Simulation summary

1. ordered Hf0.5Zr0.5O2 (I4_1/a), (110) slab, thickness t = 5.4 Å: RPBE theoretical smallest direct gap 2.904 eV